Calculated properties

Crystal; Space group; Functional; Result
Ni6CSi2; P-62m, no. 189; PET-OMat-S (machine-learned potential); lowest optical phonon at the zone centre (negative if imaginary) 141.3 cm⁻¹
TiPbSc2O6; Pmn21, no. 31; MACE-MPA-0 (machine-learned potential); formation energy -2.96 eV per atom